Calculated properties

With r²SCAN+SOC, we obtain for Mg3La3NiPd2 [P-62m] a N(E) within ~0.2 eV of EF of 0.740 states/eV per atom.
Calculations on CrCo [Pnma] (under 20 GPa pressure) with PBEsol yield a N(E) within ~0.2 eV of EF of 1.066 states/eV per atom.
With SOGGA11, we obtain for Y2WMoSi2C [Cm] a N(E) within ~0.2 eV of EF of 0.281 states/eV per atom.
With OFR2, we obtain for AsTe [Fm-3m] (ε = +1% along [001], all other strain components zero) a N(E) within ~0.2 eV of EF of 0.507 states/eV per atom, an average Fermi velocity of 15.12 10⁵ m/s, an E(ε) − E(0) of 1.044 meV/atom and a uniaxial stress σ (positive in tension) of 1.464 GPa.
Calculations on LuAu2 [P6/mmm] (ε = +3.6% along [0001], all other strain components zero) with vdW-DF-cx yield a N(E) within ~0.2 eV of EF of 0.594 states/eV per atom, an average Fermi velocity of 6.111 10⁵ m/s and a uniaxial stress σ (positive in tension) of 5.031 GPa.
Calculations on Bi5As4Te [Immm] with r²SCAN-L yield a N(E) within ~0.2 eV of EF of 0.388 states/eV per atom.
Calculations on MgHgPbSnTe4 [P2/m] with r2SCAN yield a N(E) within ~0.2 eV of EF of 0.198 states/eV per atom.
Calculations on RuCoNiSi6 [Imm2] (at 3 GPa) with r2SCAN yield a N(E) within ~0.2 eV of EF of 0.303 states/eV per atom.